First-principles data

Calculations on CsSrVO4 in P21/m with PBE yield a ΔHf of -2.61 eV per atom.

Calculations on rhombohedral WBeN2 in R3m, no. 160 with r2SCANh yield a ΔHf of -0.91 eV per atom.

With r2SCAN, we obtain for Ti3Co6Ge2As in I4/mmm a cell volume per atom of 12.3 Å3/atom.

Calculations on rhombohedral LiNiCrB2O6 in R3, no. 146 with r2SCAN+U yield a cell volume per atom of 8.6 Å3/atom.